{"formula": "BaZr(BO3)2", "sg": "R-3", "case": "substitutional La impurity at the Ba site, in the growth that favours it most", "xc": "r2SCAN with HSE06 band edges", "remark": "further charges may be stable", "formation energy with Fermi level in mid gap [eV]": -0.07}
{"formula": "ordered GeSe0.875S0.125", "sg": "P-1", "case": "substitutional Gd impurity at the Ge site, site 2i at 0.33 0.73 0.63, in the growth that favours it most", "xc": "r2SCAN+rVV10 with HSE06 band edges", "remark": "further charges may be stable", "formation energy with Fermi level in mid gap [eV]": 1.36}
{"formula": "Te", "sg": "R-3", "case": "Sb on Te's site, in the growth that favours it most", "xc": "r2SCAN+rVV10 with HSE06 band edges", "remark": "further charges may be stable", "formation energy with Fermi level in mid gap [eV]": 0.32}
{"formula": "RbYO2", "sg": "R-3m", "case": "substitutional Cl impurity at the O site, in the growth that favours it most", "xc": "r2SCAN with HSE06 band edges", "remark": "further charges may be stable", "formation energy with Fermi level in mid gap [eV]": 1.52}
{"formula": "Zn4V2O9", "sg": "P2_1", "case": "substitutional Mo impurity at the vanadium site, site 2a at 0.04 0.7 0.56, in the growth that favours it most", "xc": "r2SCAN with HSE06 band edges", "remark": "further charges may be stable", "formation energy with Fermi level in mid gap [eV]": -0.38}
{"formula": "CuC2N3", "sg": "Cmcm", "case": "Mg on Cu's site, in equilibrium with the phases into which the crystal would decompose", "xc": "r2SCAN+rVV10 with HSE06 band edges", "formation energy with Fermi level in mid gap [eV]": 0.93}
{"formula": "α-NbO2", "sg": "I41/a", "case": "C on O's site, site 16f at 0.01 0.37 0.99, in the growth that favours it most", "xc": "r2SCAN with HSE06 band edges", "remark": "further charges may be stable; The perfect crystal gains by a distortion that a defect or a carrier set off in another calculation, so it is probably unstable at 0 K, and these numbers are for the undistorted form", "formation energy with Fermi level in mid gap [eV]": 2.13}
{"formula": "BaZrO3", "sg": "R-3c", "case": "substitutional Nb impurity at the Zr site, in the growth that favours it most", "xc": "r2SCAN with HSE06 band edges", "remark": "further charges may be stable", "formation energy with Fermi level in mid gap [eV]": -1.40}
{"formula": "KTP-type KGeO(PO4)", "case": "substitutional vanadium impurity at the Ge site, site 4a at 0.13 0.5 0.56, in the growth that favours it most", "xc": "r2SCAN with HSE06 band edges", "remark": "further charges may be stable", "formation energy with Fermi level in mid gap [eV]": -0.02}
{"formula": "ordered Hg0.25Cd0.75Te", "sg": "P-43m", "case": "substitutional Gd impurity at the Hg site, in the growth that favours it most", "xc": "r2SCAN+rVV10 with HSE06 band edges", "remark": "further charges may be stable", "formation energy with Fermi level in mid gap [eV]": 1.19}
{"formula": "BaNdGaO4", "sg": "P2_12_12_1", "case": "Nd-on-Ba antisite defect, in the growth that favours it most", "xc": "r2SCAN with HSE06 band edges", "remark": "further charges may be stable", "formation energy with Fermi level in mid gap [eV]": 0.16}
{"formula": "fresnoite (Ba2TiSi2O8)", "case": "substitutional Al impurity at the Ti site, in the growth that favours it most", "xc": "r2SCAN with HSE06 band edges", "formation energy with Fermi level in mid gap [eV]": 1.27}
{"formula": "K2Sn(NH2)6", "sg": "R-3", "case": "Eu on K's site, in equilibrium with the phases into which the crystal would decompose", "xc": "r2SCAN with HSE06 band edges", "remark": "further charges may be stable", "formation energy with Fermi level in mid gap [eV]": -0.30}
{"formula": "YSc2N3", "sg": "P-3m1", "case": "O on N's site, site 2d at 1/3 2/3 0.82, in the growth that favours it most", "xc": "r2SCAN with HSE06 band edges", "remark": "further charges may be stable; Its formation energy is below zero at every Fermi level, so either the crystal takes up this defect in bulk, or a competing phase that would limit it isn't listed", "formation energy with Fermi level in mid gap [eV]": -0.93}
{"formula": "Rb2Li2SiO4", "sg": "P-1", "case": "Li on Rb's site, site 2i at 0.29 0.73 0.02, in the growth that favours it most", "xc": "r2SCAN with HSE06 band edges", "formation energy with Fermi level in mid gap [eV]": 0.83}
{"formula": "K2AuP", "sg": "Cmcm", "case": "substitutional Mn impurity at the Au site, in the growth that favours it most", "xc": "r2SCAN+rVV10 with HSE06 band edges", "formation energy with Fermi level in mid gap [eV]": 0.76}
{"formula": "Rb2TbYO4", "sg": "P-3m1", "case": "substitutional Gd impurity at the Tb site, in the growth that favours it most", "xc": "r2SCAN with HSE06 band edges", "formation energy with Fermi level in mid gap [eV]": 0.01}
{"formula": "La3CoWO6S3", "sg": "P63/m", "case": "Nb on W's site, in the growth that favours it most", "xc": "r2SCAN with HSE06 band edges", "remark": "further charges may be stable", "formation energy with Fermi level in mid gap [eV]": -0.17}
{"formula": "ordered Hf0.875Ti0.125O2", "sg": "P1", "case": "substitutional Al impurity at the Hf site, site 1a at 0.01 0.52 0.06, in the growth that favours it most", "xc": "r2SCAN with HSE06 band edges", "remark": "further charges may be stable", "formation energy with Fermi level in mid gap [eV]": 0.74}
{"formula": "Hf3O3N2", "sg": "Cm", "case": "O-on-N antisite defect, site 2a at 0.82 0 0.06, in the growth that favours it most", "xc": "r2SCAN with HSE06 band edges", "formation energy with Fermi level in mid gap [eV]": -0.60}
{"formula": "ZnSnF6", "sg": "R-3", "case": "Sn-on-Zn antisite defect, in the growth that favours it most", "xc": "r2SCAN with HSE06 band edges", "remark": "further charges may be stable", "formation energy with Fermi level in mid gap [eV]": -1.40}
{"formula": "ferroelectric LiTaO3", "sg": "R3c", "case": "substitutional W impurity at the Ta site, in the growth that favours it most", "xc": "r2SCAN with HSE06 band edges", "formation energy with Fermi level in mid gap [eV]": -0.94}
{"formula": "Al2Sn(BO3)2F2", "sg": "I4_1/amd", "case": "B vacancy defect, in the growth that favours it most", "xc": "r2SCAN with HSE06 band edges", "formation energy with Fermi level in mid gap [eV]": 5.69}
{"formula": "NaSn2(PO4)3", "sg": "R-3c", "case": "substitutional Cr impurity at the Sn site, in the growth that favours it most", "xc": "r2SCAN with HSE06 band edges", "formation energy with Fermi level in mid gap [eV]": 0.39}
{"formula": "orthorhombic SrSnO3", "sg": "Pnma", "case": "substitutional Sb impurity at the Sn site, in the growth that favours it most", "xc": "r2SCAN with HSE06 band edges", "remark": "further charges may be stable", "formation energy with Fermi level in mid gap [eV]": -1.08}
{"formula": "anorthite (CaAl2Si2O8)", "sg": "P-1", "case": "Si on Al's site, site 2i at 0.38 0.43 0.81, in the growth that favours it most", "xc": "r2SCAN with HSE06 band edges", "formation energy with Fermi level in mid gap [eV]": -0.84}
{"formula": "SnNb2O6", "sg": "C2/c", "case": "F on O's site, site 8f at 0.14 0.46 0.93, in the growth that favours it most", "xc": "r2SCAN with HSE06 band edges", "remark": "further charges may be stable", "formation energy with Fermi level in mid gap [eV]": -0.12}
{"formula": "BaW2TeO9", "sg": "P2_1", "case": "Te-on-Ba antisite defect, in the growth that favours it most", "xc": "r2SCAN with HSE06 band edges", "remark": "further charges may be stable", "formation energy with Fermi level in mid gap [eV]": 0.85}
{"formula": "high-temperature La2WO6", "case": "substitutional Cl impurity at the O site, site 2a at 0 0.45 0.54, in the growth that favours it most", "xc": "r2SCAN with HSE06 band edges", "remark": "further charges may be stable", "formation energy with Fermi level in mid gap [eV]": 0.31}
{"formula": "wolframite-type InVO4", "sg": "P2/c", "case": "substitutional Cl impurity at the O site, site 4g at 0.25 0.12 0.61, in the growth that favours it most", "xc": "r2SCAN with HSE06 band edges", "remark": "further charges may be stable", "formation energy with Fermi level in mid gap [eV]": 0.82}
{"formula": "CuNb3O8", "sg": "P2_1/c", "case": "substitutional Ti impurity at the Nb site, site 4e at 0.49 0.24 0.33, in the growth that favours it most", "xc": "r2SCAN with HSE06 band edges", "remark": "further charges may be stable", "formation energy with Fermi level in mid gap [eV]": -0.41}
{"formula": "HfV2O7", "sg": "Pa-3", "case": "V on Hf's site, in the growth that favours it most", "xc": "r2SCAN with HSE06 band edges", "formation energy with Fermi level in mid gap [eV]": 0.03}